Computed values

KAgBr2 (P-3m1) was studied in PBEsol, where its hole conductivity effective mass (directional harmonic mean) equals 1.002 m_0.
SnGe4Se5 (Cm) (-2% biaxial strain in the (001) plane) was studied in PBEsol, where its strain energy equals 5.731 meV atom⁻¹ and its mean in-plane normal stress in the tension-positive convention equals -1.992 GPa.